Computed values

Calculations on KGeTaS₅ in P1̄ with r2SCAN+rVV10 yield a net magnetic moment μ of 0.00 μ_B/atom.

Calculations on Ca₃PN in Pnma with r2SCANh yield a net magnetic moment μ of 0.00 μ_B/atom.

Calculations on CuBrCl₅ in P1̄ with DFT (PBE) yield a net magnetic moment μ of 0.00 μ_B/atom.

With r2SCAN meta-GGA, we obtain for Mn₃S₄ in P1̄ a net magnetic moment μ of 0.00 μ_B/atom.

Calculations on KSb5O12 in Cm with r2SCAN meta-GGA yield a net magnetic moment μ of 0.00 μ_B/atom.

Calculations on Mg₂NiH₆ in Fm3̄m with r2SCAN meta-GGA yield a net magnetic moment μ of 0.00 μ_B/atom.

With r2SCAN+U, we obtain for Sr₂MnCrO₆ in P4/mmm a net magnetic moment μ of 0.00 μ_B/atom.

Calculations on PdPtF₆ in R3̄ with r2SCAN meta-GGA yield a net magnetic moment μ of 0.25 μ_B/atom. In experiments on it, the saturation moment per atom is 0.212 μB (LiSbF6 type, 4.2 K, magnetization vs 1/H).